Computed values

compound & symmetry & system & method & result \\
\hline
NiO & R-3m & +3% biaxial strain in the (11-20) plane, other dimensions held & PBEsol & average nearest-neighbor distance ⟨dNN⟩ 2.091 Å; d_min(Ni–first shell) 2.091 Å; d_max from Ni to its first coordination shell 2.122 Å \\
trigonal ScGe2SbTe5 & P3m1 & +0.75% biaxial strain in the (0001) plane & rev-vdW-DF2 & atomic volume 29.4 A^3/atom \\